DFT results

PET-OMAD-S (machine-learned potential) gives CdAlAsS [No. 160] a mean atomic volume of 24 Å³ per atom. PET-OMat-S (machine-learned potential) gives InAl<sub>2</sub>P<sub>2</sub>Sb [No. 119] a mean atomic volume of 26 Å³ per atom.